DFT results

Crystal; Symmetry; Case; Functional; Remark; Relative energy vs. the P1 ordering with 75% heteroatomic pairs [meV per atom]
Cs4Se2TeS3; Cc; P1-ordered, unlike-pair fraction 38%; LC-ωPBE; doubtful: it includes the strain energy of another functional's geometry; -0.037